{"formula": "Y-Ni-Pb compound YNiPb", "sg": "Pnma", "xc": "r2SCAN", "elastic constant C11 [GPa]": 144, "elastic constant C12 [GPa]": 43.1, "elastic constant C13 [GPa]": 54.5, "elastic constant C22 [GPa]": 147, "elastic constant C23 [GPa]": 100, "elastic constant C33 [GPa]": 144}
{"formula": "strontium gallium phosphide (SrGa₂P₂)", "sg": "R3̄m", "xc": "r2SCAN shifted to the HSE06 gap", "n(0)": 3.22, "ion-clamped dielectric constant": 10.4, "refractive index at 589 nm": 3.79, "birefringence Δn at long wavelengths": 0.155, "Δn(589 nm)": 0.383, "photon energy at which the direct absorption coefficient reaches 1 μm⁻¹ [eV]": 1.37}
{"formula": "Mn2SeBr2", "sg": "R-3m", "xc": "r2SCAN+rVV10", "n-type DOS effective mass [mₑ]": 5.7, "electron effective density of states (Nc) at 300 K [cm^-3]": 3.4e+20, "energy distance to the next-lowest conduction band with the same spin orientation [eV]": 0.88, "hole effective mass [mₑ]": 1.2, "mh* (DOS) [mₑ]": 2.7, "effective DOS Nv (T = 300 K) [cm^-3]": 1.1e+20}
{"formula": "calcium iridium aluminum silicide (Ca₂Ir₃AlSi₄)", "sg": "P4̄m2", "xc": "r2SCAN", "bulk modulus K [GPa]": 141}
{"formula": "BaAu12Ga6", "sg": "R-3m", "xc": "r2SCAN", "zz component of the Ba electric-field-gradient tensor in its principal axis system [×10²¹ V/m²]": -8.37, "EFG asymmetry (Ba)": 0.00, "abs(CQ) for Ba [MHz]": 47.8, "highest Ba NQR frequency [MHz]": 23.9, "zz component of the Ga electric-field-gradient tensor in its principal axis system [×10²¹ V/m²]": 5.04, "EFG asymmetry (Ga)": 0.30}
{"formula": "nickel hafnium nitride (NiHf₂N₂)", "sg": "I4/mmm", "xc": "r2SCAN", "bulk modulus K [GPa]": 258}
{"formula": "indium oxide (InO)", "sg": "I4/mmm", "xc": "r2SCAN", "zz component of the In electric-field-gradient tensor in its principal axis system [×10²¹ V/m²]": -11.1, "EFG asymmetry (In)": 0.00, "abs(CQ) for In [MHz]": 208, "highest In NQR frequency [MHz]": 34.6, "zz component of the O electric-field-gradient tensor in its principal axis system [×10²¹ V/m²]": -0.32, "EFG asymmetry (O)": 0.00}
{"formula": "Mn-Fe compound Mn₂Fe₅", "sg": "P1̄", "xc": "r2SCAN", "average Bader charge of Mn [e]": 0.29, "average Bader charge of Fe [e]": -0.12}
{"formula": "La-Sc-Al compound LaSc₃Al₈", "sg": "P3m1", "xc": "r2SCAN", "cell volume per atom [Å^3/atom]": 19}
{"formula": "Mn-Pd compound MnPd₇", "sg": "Cmmm", "xc": "r2SCAN", "plasma frequency [eV]": 5.11, "rms band velocity at the Fermi level [×10⁵ m/s]": 4.25, "bulk resistivity × electron mean free path [×10⁻¹⁶ Ω m²]": 10.9, "lowest plasma frequency ωp [eV]": 4.83, "maximum plasma frequency [eV]": 5.37, "figure of merit ρλ along the optimal transport axis [×10⁻¹⁶ Ω m²]": 9.78}
{"formula": "CuCaTeF", "sg": "P4/nmm", "xc": "r2SCAN", "B/G ratio": 4.08, "longitudinal sound velocity vL [km s⁻¹]": 3.90, "transverse wave speed cT [km s⁻¹]": 1.68, "average speed of sound [km s⁻¹]": 1.89, "Debye temperature [K]": 212, "theoretical minimum κL [W/m-K]": 0.57}
{"formula": "Pt-Au-Bi compound PtAuBi₆", "sg": "R3̄", "xc": "r2SCAN+rVV10", "hyperbolic bandwidth [eV]": 0.00, "avg. Im ε_inter for λ from 800 to 2500 nm": 76}
{"formula": "tantalum vanadium silicide (Ta₄V₂Si₅)", "sg": "Ibam", "xc": "r2SCAN", "Fermi-level DOS projected onto Ta 5d orbitals (per eV per Ta atom)": 0.71, "Fermi-level DOS projected onto V 3d orbitals (per eV per V atom)": 1.09, "Fermi-level DOS projected onto Si 3p orbitals (per eV per Si atom)": 0.095}
{"formula": "lanthanum gallium germanide (La₃Ga₄Ge₂)", "sg": "C2/m", "xc": "r2SCAN", "bulk modulus K [GPa]": 71}
{"formula": "neptunium hafnium selenide (NpHf₂Se₆)", "sg": "C2/m", "xc": "r2SCAN+rVV10", "dNN(Hf–Se) [Å]": 2.65, "dNN(Np–Se) [Å]": 2.81}
{"formula": "palladium indium sulfide (Pd₅InS)", "sg": "P4/mmm", "xc": "r2SCAN", "elastic constant C11 [GPa]": 190, "elastic constant C12 [GPa]": 149, "elastic constant C13 [GPa]": 126, "elastic constant C33 [GPa]": 211, "elastic constant C44 [GPa]": 42.7, "elastic constant C66 [GPa]": 68.4}
{"formula": "rhodium platinum antimonide (RhPtSb)", "sg": "F4̄3m", "xc": "r2SCAN", "reflectivity for light of wavelength 450 nm [%]": 38, "reflectivity for light of wavelength 550 nm [%]": 42, "reflectivity for light of wavelength 633 nm [%]": 56, "reflectivity for light of wavelength 650 nm [%]": 58}
{"formula": "Ag4CuPd3O8", "sg": "C2/m", "xc": "r2SCAN+U", "magnetization M [Bohr magnetons per atom]": 0.1}
{"formula": "C₁₀H₆Cl₄GaNSe₂", "sg": "P1̄", "xc": "r2SCAN+rVV10", "dNN(H–C) [Å]": 1.08, "dNN(N–C) [Å]": 1.33, "first-neighbor distance r(C–C) [Å]": 1.35, "dNN(N–Se) [Å]": 1.76, "dNN(C–Se) [Å]": 1.85, "dNN(Ga–Cl) [Å]": 2.16}
{"formula": "cesium thallium mercury chloride (CsTlHgCl₆)", "sg": "P312", "xc": "r2SCAN+rVV10", "theoretical energy band gap [eV]": 2.5}
{"formula": "C₁₉H₁₂CoN₄O₄", "sg": "Cc", "xc": "HSE06", "theoretical energy band gap [eV]": 2.7}
{"formula": "zirconium titanium antimonide (ZrTiSb)", "sg": "P4/nmm", "xc": "r2SCAN", "zirconium 4d occupation number per atom": 3.3, "occupied Zr 4d band centre relative to EF [eV]": -2.19, "titanium 3d occupation number per atom": 3.1, "occupied Ti 3d band centre relative to EF [eV]": -1.55, "antimony 5s occupation number per atom": 1.4, "occupied Sb 5s band centre relative to EF [eV]": -10.62}
{"formula": "MgV4O10", "sg": "Amm2", "xc": "r2SCAN+U shifted to the HSE06 gap", "theoretical onset energy in excess of the band gap Eg [eV]": 0.37, "photon energy at which the direct absorption coefficient reaches 10 μm⁻¹ [eV]": 4.27, "α_dir(589 nm) [per μm]": 0.069, "photovoltaic efficiency limit of a 0.5 μm film from direct optical transitions [%]": 5.7}
{"formula": "calcium silver palladium fluoride (CaAgPdF₆)", "sg": "C2/c", "xc": "r2SCAN", "maximum sphere-projected spin moment [μB]": 0.63}